Relaxed structures from a DFT study of these cases:
- tricarbonyl(cycloheptatriene)molybdenum adsorbed on a full inhibitor layer of 3-hexyne (bound by hexyne → C6H9* + ½ H2; 2.8 per nm²) on bare TiN(100)
- the reaction Mo(cht)(CO)3 → Mo(cht)(CO)2* + CO* (Mo(cht)(CO)3 = tricarbonyl(cycloheptatriene)molybdenum) at a full inhibitor layer of 3-hexyne (bound by hexyne → C6H9* + ½ H2; 2.8 per nm²) on bare TiN(100)
- the reaction Mo(cht)(CO)3 → C10H7MoO3* + H* (by C-H scission, on the surface's metal atoms; Mo(cht)(CO)3 = tricarbonyl(cycloheptatriene)molybdenum) at a full inhibitor layer of 3-hexyne (bound by hexyne → C6H9* + ½ H2; 2.8 per nm²) on bare TiN(100)
- tricarbonyl(cycloheptatriene)molybdenum adsorbed on a full inhibitor layer of 3-hexyne (bound by hexyne → C6H9* + ½ H2; 2.8 per nm²), less one molecule per cell, on bare TiN(100)
- the reaction Mo(cht)(CO)3 → C10H7MoO3* + H* (by C-H scission, on the surface's metal atoms; Mo(cht)(CO)3 = tricarbonyl(cycloheptatriene)molybdenum) at a full inhibitor layer of 3-hexyne (bound by hexyne → C6H9* + ½ H2; 2.8 per nm²), less one molecule per cell, on bare TiN(100)

They can include metastable forms and reference structures, such as a clean host or a free molecule. Learned potentials proposed many of the starting structures, and made any amorphous part.

A slab (C34H44MoN80O3Ti80), relaxed in r2SCAN+rVV10 with the first 80 atoms held:
242
Lattice="13.3585 0 0 0 13.3585 0 0 0 27.5" pbc="T T F"
N 0 0 6
N 6.679 0 6
Ti 4.676 0.668 6
Ti 11.355 0.668 6
N 2.672 1.336 6
N 9.351 1.336 6
Ti 0.668 2.004 6
Ti 7.347 2.004 6
N 5.343 2.672 6
N 12.023 2.672 6
Ti 3.34 3.34 6
Ti 10.019 3.34 6
N 1.336 4.008 6
N 8.015 4.008 6
Ti 6.011 4.676 6
Ti 12.691 4.676 6
N 4.008 5.343 6
N 10.687 5.343 6
Ti 2.004 6.011 6
Ti 8.683 6.011 6
N 0 6.679 6
N 6.679 6.679 6
Ti 4.676 7.347 6
Ti 11.355 7.347 6
N 2.672 8.015 6
N 9.351 8.015 6
Ti 0.668 8.683 6
Ti 7.347 8.683 6
N 5.343 9.351 6
N 12.023 9.351 6
Ti 3.34 10.019 6
Ti 10.019 10.019 6
N 1.336 10.687 6
N 8.015 10.687 6
Ti 6.011 11.355 6
Ti 12.691 11.355 6
N 4.008 12.023 6
N 10.687 12.023 6
Ti 2.004 12.691 6
Ti 8.683 12.691 6
Ti 0 0 8.112
Ti 6.679 0 8.112
N 4.676 0.668 8.112
N 11.355 0.668 8.112
Ti 2.672 1.336 8.112
Ti 9.351 1.336 8.112
N 0.668 2.004 8.112
N 7.347 2.004 8.112
Ti 5.343 2.672 8.112
Ti 12.023 2.672 8.112
N 3.34 3.34 8.112
N 10.019 3.34 8.112
Ti 1.336 4.008 8.112
Ti 8.015 4.008 8.112
N 6.011 4.676 8.112
N 12.691 4.676 8.112
Ti 4.008 5.343 8.112
Ti 10.687 5.343 8.112
N 2.004 6.011 8.112
N 8.683 6.011 8.112
Ti 0 6.679 8.112
Ti 6.679 6.679 8.112
N 4.676 7.347 8.112
N 11.355 7.347 8.112
Ti 2.672 8.015 8.112
Ti 9.351 8.015 8.112
N 0.668 8.683 8.112
N 7.347 8.683 8.112
Ti 5.343 9.351 8.112
Ti 12.023 9.351 8.112
N 3.34 10.019 8.112
N 10.019 10.019 8.112
Ti 1.336 10.687 8.112
Ti 8.015 10.687 8.112
N 6.011 11.355 8.112
N 12.691 11.355 8.112
Ti 4.008 12.023 8.112
Ti 10.687 12.023 8.112
N 2.004 12.691 8.112
N 8.683 12.691 8.112
N 6.68 0.001 10.244
N 13.349 0.001 10.239
Ti 4.701 0.656 10.218
Ti 11.335 0.692 10.245
N 2.674 1.339 10.233
Ti 0.648 2.014 10.218
Ti 7.37 1.987 10.225
N 5.352 2.674 10.237
Ti 10.045 3.336 10.242
Ti 3.348 3.355 10.217
N 1.333 4.013 10.238
N 8.018 4.009 10.245
Ti 5.992 4.705 10.221
Ti 12.661 4.67 10.218
N 4.006 5.347 10.242
Ti 2.032 6.008 10.231
Ti 8.691 6.014 10.249
N 0.006 6.678 10.24
Ti 4.696 7.34 10.236
Ti 11.351 7.341 10.238
N 2.672 8.017 10.246
Ti 0.648 8.699 10.222
Ti 7.317 8.681 10.244
N 12.012 9.348 10.24
N 5.342 9.354 10.248
Ti 3.367 10.009 10.228
Ti 10.009 10.014 10.248
N 1.342 10.687 10.238
Ti 12.683 11.343 10.224
Ti 6.035 11.358 10.233
N 4.012 12.021 10.239
N 10.678 12.027 10.249
Ti 2 12.689 10.21
Ti 8.66 12.691 10.239
N 9.353 1.334 10.258
N 12.025 2.67 10.251
N 10.682 5.343 10.259
N 6.688 6.678 10.26
N 9.342 8.014 10.253
N 8.017 10.679 10.26
Ti 2.672 1.334 12.213
Ti 5.344 2.671 12.224
Ti 1.341 4.013 12.226
Ti 8.022 4.021 12.23
Ti 0.002 6.69 12.227
Ti 2.672 8.016 12.238
Ti 1.339 10.696 12.231
Ti 4.004 12.03 12.23
Ti 10.684 12.025 12.24
Ti 0.007 13.355 12.227
N 4.66 0.674 12.348
N 0.692 1.996 12.335
N 7.342 2.035 12.305
N 6.023 4.649 12.307
N 12.721 4.695 12.29
N 4.661 7.369 12.335
Ti 9.35 8.002 12.251
N 7.348 8.659 12.334
Ti 12.026 9.357 12.305
N 6.002 11.386 12.309
N 8.686 12.67 12.335
Ti 6.673 0.017 12.389
N 11.363 0.659 12.376
Ti 9.331 1.329 12.373
Ti 12.043 2.666 12.374
N 3.336 3.324 12.355
N 10.003 3.33 12.356
Ti 3.997 5.33 12.381
Ti 10.715 5.309 12.405
N 1.994 6.018 12.372
N 8.687 6.002 12.384
Ti 6.636 6.663 12.392
N 11.356 7.34 12.36
N 0.681 8.684 12.364
Ti 5.33 9.364 12.397
N 3.323 10.031 12.359
N 10.012 10.016 12.364
Ti 7.991 10.678 12.377
N 12.695 11.371 12.363
N 2.005 12.697 12.361
O 12.082 9.394 14.463
C 6.659 0.279 14.641
C 4.019 5.275 14.641
C 5.333 9.606 14.641
C 12.434 2.796 14.665
C 7.833 0.717 14.838
C 9.147 1.074 14.825
C 11.734 3.824 14.819
C 11.037 5.016 14.773
C 5.136 5.834 14.821
C 6.389 6.383 14.8
H 8.748 8.447 14.829
C 6.509 10.044 14.821
C 7.819 10.411 14.816
H 4.389 1.83 14.877
H 7.58 4.567 14.935
H 12.724 6.39 14.933
H 11.174 0.35 15.003
H 9.387 2.124 15.01
H 6.429 7.453 15.018
H 8.016 11.463 15.021
H 9.956 12.425 14.95
H 4.776 12.696 15.016
H 13.113 0.809 15.055
H 0.971 2.038 15.145
H 2.583 3.788 15.056
H 9.997 4.912 15.08
H 3.286 9.772 15.148
H 8.48 6.072 15.185
H 11.15 7.139 15.19
H 9.857 9.784 15.17
C 10.173 0.074 15.327
H 2.008 5.429 15.253
C 8.845 9.42 15.332
C 13.283 1.834 15.408
C 2.87 4.778 15.44
C 7.532 5.572 15.378
C 11.73 6.234 15.372
C 5.46 0.043 15.503
H 3.989 8.208 15.464
C 4.188 9.284 15.537
C 12.489 9.665 15.534
O 1.693 11.961 15.46
C 4.714 1.343 15.804
C 1.046 11.284 16.146
H 5.357 2.046 16.336
H 10.178 0.004 16.422
H 3.823 1.152 16.409
H 8.714 9.216 16.403
H 5.762 12.927 16.443
H 7.438 5.429 16.461
H 11.887 6.137 16.454
O 1.673 7.597 16.679
C 13.107 1.896 16.922
C 3.144 4.69 16.939
C 1.064 8.559 16.878
C 4.416 9.679 16.993
H 3.974 4.011 17.136
H 4.58 10.756 17.075
H 12.074 1.675 17.196
Mo 13.254 10.106 17.222
H 13.342 2.896 17.29
H 3.405 5.673 17.332
H 0.409 1.18 17.419
H 5.299 9.173 17.39
H 2.264 4.328 17.476
H 3.558 9.416 17.615
H 10.407 11.306 17.721
H 10.515 8.95 17.845
C 11.265 10.899 18.245
H 12.109 12.843 18.258
C 11.287 9.479 18.395
C 12.284 11.82 18.568
H 12.19 7.642 18.874
C 12.264 8.715 19.007
H 0.925 12.365 19.032
C 0.215 11.547 19.12
C 0.702 10.349 19.607
H 1.758 10.314 19.845
C 13.202 9.206 20.083
H 0.494 8.382 20.376
H 12.637 9.496 20.979

A slab (C34H44MoN80O3Ti80), relaxed in r2SCAN+rVV10 with the first 80 atoms held:
242
Lattice="13.3585 0 0 0 13.3585 0 0 0 27.5" pbc="T T F"
N 0 0 6
N 6.679 0 6
Ti 4.676 0.668 6
Ti 11.355 0.668 6
N 2.672 1.336 6
N 9.351 1.336 6
Ti 0.668 2.004 6
Ti 7.347 2.004 6
N 5.343 2.672 6
N 12.023 2.672 6
Ti 3.34 3.34 6
Ti 10.019 3.34 6
N 1.336 4.008 6
N 8.015 4.008 6
Ti 6.011 4.676 6
Ti 12.691 4.676 6
N 4.008 5.343 6
N 10.687 5.343 6
Ti 2.004 6.011 6
Ti 8.683 6.011 6
N 0 6.679 6
N 6.679 6.679 6
Ti 4.676 7.347 6
Ti 11.355 7.347 6
N 2.672 8.015 6
N 9.351 8.015 6
Ti 0.668 8.683 6
Ti 7.347 8.683 6
N 5.343 9.351 6
N 12.023 9.351 6
Ti 3.34 10.019 6
Ti 10.019 10.019 6
N 1.336 10.687 6
N 8.015 10.687 6
Ti 6.011 11.355 6
Ti 12.691 11.355 6
N 4.008 12.023 6
N 10.687 12.023 6
Ti 2.004 12.691 6
Ti 8.683 12.691 6
Ti 0 0 8.112
Ti 6.679 0 8.112
N 4.676 0.668 8.112
N 11.355 0.668 8.112
Ti 2.672 1.336 8.112
Ti 9.351 1.336 8.112
N 0.668 2.004 8.112
N 7.347 2.004 8.112
Ti 5.343 2.672 8.112
Ti 12.023 2.672 8.112
N 3.34 3.34 8.112
N 10.019 3.34 8.112
Ti 1.336 4.008 8.112
Ti 8.015 4.008 8.112
N 6.011 4.676 8.112
N 12.691 4.676 8.112
Ti 4.008 5.343 8.112
Ti 10.687 5.343 8.112
N 2.004 6.011 8.112
N 8.683 6.011 8.112
Ti 0 6.679 8.112
Ti 6.679 6.679 8.112
N 4.676 7.347 8.112
N 11.355 7.347 8.112
Ti 2.672 8.015 8.112
Ti 9.351 8.015 8.112
N 0.668 8.683 8.112
N 7.347 8.683 8.112
Ti 5.343 9.351 8.112
Ti 12.023 9.351 8.112
N 3.34 10.019 8.112
N 10.019 10.019 8.112
Ti 1.336 10.687 8.112
Ti 8.015 10.687 8.112
N 6.011 11.355 8.112
N 12.691 11.355 8.112
Ti 4.008 12.023 8.112
Ti 10.687 12.023 8.112
N 2.004 12.691 8.112
N 8.683 12.691 8.112
N 13.353 0.003 10.23
Ti 4.703 0.639 10.232
N 2.674 1.337 10.23
Ti 0.641 2.019 10.213
Ti 7.366 1.98 10.231
N 5.351 2.668 10.237
N 12.021 2.664 10.249
Ti 3.351 3.357 10.213
N 1.335 4.014 10.231
N 8.019 4.005 10.244
Ti 5.993 4.703 10.219
Ti 12.663 4.663 10.209
N 4.006 5.349 10.243
Ti 2.033 6.016 10.23
Ti 8.689 6.011 10.248
N 0.007 6.678 10.226
Ti 11.354 7.351 10.23
Ti 0.669 8.706 10.209
Ti 7.315 8.683 10.247
N 12.015 9.352 10.248
Ti 3.367 10.005 10.247
Ti 10.013 10.031 10.241
N 1.346 10.685 10.24
Ti 12.68 11.331 10.211
Ti 2.012 12.669 10.207
Ti 11.325 0.675 10.252
N 9.35 1.333 10.267
Ti 10.047 3.333 10.252
N 10.684 5.346 10.259
N 6.684 6.678 10.26
Ti 4.684 7.347 10.252
N 2.674 8.016 10.256
N 9.344 8.018 10.251
N 5.343 9.353 10.263
N 8.013 10.682 10.264
Ti 6.018 11.36 10.263
N 4.01 12.014 10.262
N 10.677 12.027 10.271
Ti 8.667 12.688 10.259
N 6.682 13.352 10.26
Ti 0.012 0.012 12.209
Ti 2.674 1.345 12.204
Ti 5.345 2.667 12.222
Ti 1.335 4.011 12.215
Ti 8.025 4.026 12.235
Ti 13.355 6.689 12.214
Ti 9.357 7.999 12.248
N 12.746 11.394 12.217
N 0.689 2.002 12.338
N 7.334 2.037 12.297
N 6.018 4.643 12.293
N 12.718 4.695 12.265
N 1.989 5.999 12.347
N 4.671 7.361 12.349
Ti 2.668 7.996 12.324
N 0.654 8.67 12.279
N 7.354 8.651 12.317
N 3.332 10.01 12.35
N 10.015 10.002 12.312
Ti 1.329 10.683 12.305
N 6.001 11.378 12.342
Ti 3.978 12.025 12.325
N 1.985 12.722 12.282
N 4.656 0.673 12.362
N 11.367 0.666 12.398
Ti 9.326 1.336 12.377
Ti 12.038 2.661 12.405
N 3.334 3.325 12.359
N 10.008 3.343 12.366
Ti 3.991 5.321 12.393
Ti 10.722 5.323 12.36
N 8.692 6.007 12.376
Ti 6.644 6.654 12.375
N 11.363 7.357 12.362
Ti 12.046 9.359 12.367
Ti 8.006 10.672 12.365
Ti 10.671 12.028 12.374
N 8.694 12.67 12.381
Ti 6.661 0 12.458
Ti 5.338 9.357 12.466
C 12.166 10.639 14.224
O 11.298 11.525 14.364
O 2.214 8.052 14.499
C 12.375 2.955 14.624
C 4.032 5.351 14.632
H 13.263 6.229 14.585
O 3.199 11.889 14.562
C 6.731 0.3 14.672
H 8.775 8.182 14.725
C 5.635 9.537 14.686
C 7.847 0.903 14.84
H 4.092 1.222 14.805
H 7.205 4.133 14.837
H 8.507 5.347 14.791
C 5.199 5.807 14.829
C 6.507 6.175 14.819
H 10.125 9.349 14.828
C 6.831 9.982 14.813
C 8.149 10.253 14.834
C 2.127 11.402 14.756
C 9.078 1.44 14.905
H 9.176 2.527 14.873
C 11.77 4.051 14.854
C 11.306 5.325 14.882
H 11.952 7.411 14.859
C 1.535 8.969 14.854
H 11.089 0.638 15.022
H 1.956 5.311 15.045
H 8.48 11.275 15.024
H 0.917 2.195 15.083
C 12.326 6.423 15.132
H 6.734 7.21 15.08
C 7.525 5.118 15.205
C 9.114 9.131 15.169
H 10.325 5.505 15.316
H 13 1.071 15.432
C 13.262 2.133 15.506
H 2.823 3.858 15.496
C 2.888 4.955 15.501
C 10.183 0.697 15.619
Mo 0.624 10.471 15.582
H 5.202 12.469 15.571
C 5.683 0.076 15.735
H 4.398 8.142 15.68
C 4.622 1.178 15.76
C 4.747 9.166 15.842
H 3.843 9.78 15.814
H 9.87 13.037 15.845
H 5.076 2.156 15.941
H 12.631 6.454 16.185
H 9.153 8.943 16.25
H 7.635 5.011 16.29
H 3.884 0.991 16.546
H 10.425 1.202 16.56
H 6.167 0.03 16.718
H 11.011 10.679 16.849
H 12.054 12.764 16.844
C 2.991 5.471 16.933
H 3.036 6.562 16.935
C 13.282 2.589 16.961
H 0.198 3.645 17.016
H 11.976 8.553 16.992
H 1 13.232 17.008
C 12.064 10.656 17.104
C 12.698 11.934 17.105
C 5.422 9.286 17.203
C 12.63 9.379 17.246
H 6.31 8.651 17.253
C 0.701 12.222 17.271
H 12.297 2.479 17.417
H 3.897 5.098 17.414
H 0.935 8.067 17.371
H 5.739 10.315 17.393
H 2.739 11.655 17.409
H 2.131 5.158 17.531
C 0.634 9.105 17.462
C 1.722 11.291 17.505
H 0.643 2.023 17.558
H 4.75 8.979 18.009
C 1.524 10.011 18.279
H 2.493 9.53 18.404
H 1.114 10.194 19.281

A slab (C34H44MoN80O3Ti80), relaxed in r2SCAN+rVV10 with the first 80 atoms held:
242
Lattice="13.3585 0 0 0 13.3585 0 0 0 27.5" pbc="T T F"
N 0 0 6
N 6.679 0 6
Ti 4.676 0.668 6
Ti 11.355 0.668 6
N 2.672 1.336 6
N 9.351 1.336 6
Ti 0.668 2.004 6
Ti 7.347 2.004 6
N 5.343 2.672 6
N 12.023 2.672 6
Ti 3.34 3.34 6
Ti 10.019 3.34 6
N 1.336 4.008 6
N 8.015 4.008 6
Ti 6.011 4.676 6
Ti 12.691 4.676 6
N 4.008 5.343 6
N 10.687 5.343 6
Ti 2.004 6.011 6
Ti 8.683 6.011 6
N 0 6.679 6
N 6.679 6.679 6
Ti 4.676 7.347 6
Ti 11.355 7.347 6
N 2.672 8.015 6
N 9.351 8.015 6
Ti 0.668 8.683 6
Ti 7.347 8.683 6
N 5.343 9.351 6
N 12.023 9.351 6
Ti 3.34 10.019 6
Ti 10.019 10.019 6
N 1.336 10.687 6
N 8.015 10.687 6
Ti 6.011 11.355 6
Ti 12.691 11.355 6
N 4.008 12.023 6
N 10.687 12.023 6
Ti 2.004 12.691 6
Ti 8.683 12.691 6
Ti 0 0 8.112
Ti 6.679 0 8.112
N 4.676 0.668 8.112
N 11.355 0.668 8.112
Ti 2.672 1.336 8.112
Ti 9.351 1.336 8.112
N 0.668 2.004 8.112
N 7.347 2.004 8.112
Ti 5.343 2.672 8.112
Ti 12.023 2.672 8.112
N 3.34 3.34 8.112
N 10.019 3.34 8.112
Ti 1.336 4.008 8.112
Ti 8.015 4.008 8.112
N 6.011 4.676 8.112
N 12.691 4.676 8.112
Ti 4.008 5.343 8.112
Ti 10.687 5.343 8.112
N 2.004 6.011 8.112
N 8.683 6.011 8.112
Ti 0 6.679 8.112
Ti 6.679 6.679 8.112
N 4.676 7.347 8.112
N 11.355 7.347 8.112
Ti 2.672 8.015 8.112
Ti 9.351 8.015 8.112
N 0.668 8.683 8.112
N 7.347 8.683 8.112
Ti 5.343 9.351 8.112
Ti 12.023 9.351 8.112
N 3.34 10.019 8.112
N 10.019 10.019 8.112
Ti 1.336 10.687 8.112
Ti 8.015 10.687 8.112
N 6.011 11.355 8.112
N 12.691 11.355 8.112
Ti 4.008 12.023 8.112
Ti 10.687 12.023 8.112
N 2.004 12.691 8.112
N 8.683 12.691 8.112
N 13.349 0.011 10.234
Ti 4.702 0.652 10.218
Ti 11.329 0.694 10.234
N 2.675 1.338 10.231
Ti 0.647 2.014 10.209
Ti 7.369 1.984 10.226
N 5.351 2.671 10.234
N 12.026 2.672 10.248
Ti 10.046 3.343 10.236
Ti 3.35 3.359 10.212
N 1.334 4.01 10.237
N 8.018 4.006 10.238
Ti 5.996 4.7 10.21
Ti 12.671 4.683 10.226
N 4.004 5.349 10.24
Ti 2.012 6.015 10.238
Ti 8.688 6.014 10.243
Ti 4.696 7.347 10.24
Ti 11.366 7.316 10.241
N 2.678 8.019 10.25
N 9.344 8.01 10.249
Ti 0.673 8.712 10.218
Ti 7.316 8.678 10.233
N 12.011 9.348 10.235
Ti 9.991 10.018 10.232
Ti 6.036 11.346 10.242
Ti 12.715 11.353 10.218
N 4.016 12.022 10.248
N 10.678 12.029 10.238
Ti 1.996 12.671 10.219
Ti 8.649 12.696 10.227
N 6.676 13.356 10.243
N 9.351 1.337 10.251
N 10.682 5.339 10.263
N 0.01 6.686 10.26
N 6.688 6.674 10.252
N 5.339 9.355 10.255
Ti 3.347 10.021 10.253
N 1.343 10.687 10.253
N 8.013 10.679 10.252
Ti 13.339 0.028 12.22
Ti 2.672 1.331 12.209
Ti 5.341 2.666 12.218
Ti 1.356 3.994 12.226
Ti 8.016 4.019 12.222
Ti 2.765 7.99 12.236
Ti 9.336 7.985 12.246
Ti 11.928 9.371 12.21
Ti 4.027 12.027 12.245
Ti 10.676 12.044 12.218
N 0.692 1.999 12.325
N 7.339 2.034 12.302
N 9.993 3.318 12.325
N 6.021 4.64 12.287
N 12.713 4.679 12.313
N 2.013 6.012 12.345
Ti 13.338 6.596 12.314
N 4.677 7.361 12.35
N 7.359 8.653 12.319
N 6.005 11.38 12.335
N 12.662 11.365 12.303
N 8.687 12.676 12.322
Ti 6.673 0.01 12.394
N 4.666 0.679 12.356
N 11.358 0.663 12.375
Ti 9.334 1.328 12.362
Ti 12.046 2.688 12.372
N 3.338 3.324 12.358
Ti 4.003 5.311 12.376
Ti 10.693 5.311 12.422
N 8.688 5.995 12.376
Ti 6.629 6.659 12.383
N 11.348 7.35 12.388
N 0.659 8.681 12.422
Ti 5.366 9.369 12.446
N 3.335 10.025 12.392
N 10.019 10.019 12.367
Ti 8.015 10.672 12.357
Ti 1.351 10.826 12.389
N 2.008 12.725 12.379
H 0.722 8.917 13.43
O 0.164 6.799 14.524
H 12.191 11.146 14.513
C 6.695 0.262 14.632
C 4.005 5.274 14.643
C 0.965 10.936 14.646
C 12.481 2.792 14.682
H 9.738 4.425 14.724
C 10.766 4.784 14.741
C 5.612 9.461 14.681
C 7.865 0.719 14.824
C 9.17 1.093 14.821
C 11.641 3.71 14.796
H 7.465 4.343 14.754
C 5.138 5.804 14.798
C 6.429 6.257 14.754
C 6.777 9.971 14.818
C 8.061 10.381 14.844
H 1.999 4.564 14.894
H 8.947 8.403 14.86
H 10.039 12.469 14.867
H 11.208 0.424 15.045
H 13.145 0.8 15.031
H 9.399 2.143 15.012
H 6.588 7.305 15.01
H 10.134 9.718 14.954
H 3.065 10.807 14.996
H 8.238 11.438 15.044
H 8.472 5.763 15.134
H 4.69 0.554 15.234
H 1.014 2.018 15.17
H 3.579 2.628 15.204
C 0.32 7.773 15.185
C 13.019 11.157 15.216
C 10.207 0.1 15.311
C 7.493 5.316 15.272
H 10.84 6.901 15.323
C 9.139 9.403 15.274
C 13.32 1.817 15.409
C 2.11 11.139 15.39
H 5.262 12.268 15.374
C 2.925 4.677 15.476
H 3.672 9.102 15.524
C 5.556 13.312 15.543
C 10.981 5.907 15.755
C 4.721 9.012 15.806
H 4.865 7.937 15.943
C 3.361 3.318 16.026
H 11.986 5.871 16.166
H 7.372 5.087 16.337
H 2.677 5.348 16.303
Mo 0.591 9.254 16.365
H 9.161 9.273 16.362
H 1.661 13.003 16.366
H 10.167 13.323 16.398
H 4.269 3.42 16.622
H 10.288 5.809 16.596
C 12.61 11.2 16.564
C 2.156 12.053 16.597
H 2.582 2.877 16.653
H 11.54 11.168 16.741
C 13.102 1.853 16.92
H 3.185 12.269 16.876
C 5.868 0.188 17.018
H 4.873 10.807 17.023
C 4.998 9.727 17.125
H 6.182 1.22 17.18
H 12.066 1.615 17.162
C 1.954 8.114 17.192
H 13.315 2.851 17.307
H 6.68 12.892 17.342
H 0.39 1.138 17.434
H 6.031 9.554 17.439
C 12.667 8.334 17.517
O 2.708 7.415 17.721
C 0.092 11.159 17.727
C 1.455 11.345 17.711
H 5.001 13.353 17.655
H 4.34 9.374 17.919
O 11.887 7.828 18.204
H 2.019 11.093 18.602
H 12.973 10.886 18.663
